{"compound": "α-quartz SiO2", "space_group": "P3221", "system": "As on Si's site next to P on Si's site, charge +1, spin 1/2, about C1 symmetry, nucleus: O with 1 Si at 1.64 Å and 1 As at 1.72 Å, 1.72 Å from the atom with the most spin", "method": "PBEsol on HSE06 geometries", "remark": "this charge is never the stable one", "isotropic ¹⁷O hyperfine coupling a [MHz]": -71.0, "axial ¹⁷O hyperfine coupling b (A∥ = a + 2b) [MHz]": -7.61, "quadrupole coupling eQVzz/h of ¹⁷O [MHz]": -7.83, "net spin on the atom (in its Voronoi cell) [electrons]": 0.046}
{"compound": "amorphous Si3N4, surface groups: 4.3 NH2/nm² + 4.3 NH/nm²", "system": "reaction Ru(chd)(CO)3 → Ru(chd)(CO)2* + CO (Ru(chd)(CO)3 = tricarbonyl(1,3-cyclohexadiene)ruthenium) at a full inhibitor layer of acetylacetone (enol) (bound by Hacac + NH2* → C5H7O2* + NH3; 3.4 per nm²), less one molecule per cell,, 1.16 nm² cell", "method": "rev-vdW-DF2//r2SCAN+rVV10", "remark": "not checked against measurements; its edge-sharing tetrahedra may be unusually reactive; one patch of a glass that a learned potential made; the slab has a lower form", "reaction energy (from the separated reactants to the adsorbed products) [eV]": 1.79, "reaction energy (from the separated reactants to the separated products) [eV]": 1.58}
{"compound": "bare Ru(0001) surface", "system": "reaction Ru(dmbd)(CO)3 → Ru(dmbd)(CO)2* + CO* (Ru(dmbd)(CO)3 = tricarbonyl(2,3-dimethylbutadiene)ruthenium) at a full inhibitor layer of (dimethylamino)trimethylsilane (bound by SiMe3(NMe2) → SiC5H14N* + ½ H2; 1.9 per nm²), 1.57 nm² cell, gas at 10 Pa", "method": "transition-state theory on optB88-vdW//r2SCAN+rVV10", "remark": "not checked against measurements; from a constrained structure, not a true saddle; the inhibitors move aside, over an unknown barrier; the rate leaves out the wait in a deeper state, so may be far too fast; the top may be a constrained point on the way into the layer; with estimated vibrations", "log10 of the net rate per site in s⁻¹, ignoring competing reactions (150 °C)": -8.9, "log10 of the net rate per site in s⁻¹, ignoring competing reactions (250 °C)": -7.7, "log10 of the net rate per site in s⁻¹, ignoring competing reactions (350 °C)": -6.8}
{"compound": "InP (indium(III) phosphide)", "space_group": "F-43m, No. 216", "system": "in hydrostatic tension", "method": "HSE06 on r2SCAN geometries", "remark": "on a coarse k-mesh that may miss the band edges", "band gap (at r2SCAN's highest stress) [eV]": 0.00}